Li2GeV2SiO10 (Pm) / r2SCAN / m_h at 8° to [001]: 1.3 mₑ / m_h* (∥ b): 1.9 mₑ / hole eff. mass (8° from bc-plane normal): 13 mₑ
Sr₂Ga₃Si (P-6m2, no. 187) / r2SCAN / zz component of the Sr electric-field-gradient tensor in its principal axis system: 0.49 ×10²¹ V/m² / strontium electric field gradient (EFG) asymmetry parameter: 0.00 / magnitude of the Sr quadrupole coupling constant: 3.64 MHz / highest NQR transition frequency for Sr: 0.606 MHz / zz component of the Si electric-field-gradient tensor in its principal axis system: -2.01 ×10²¹ V/m² / silicon electric field gradient (EFG) asymmetry parameter: 0.00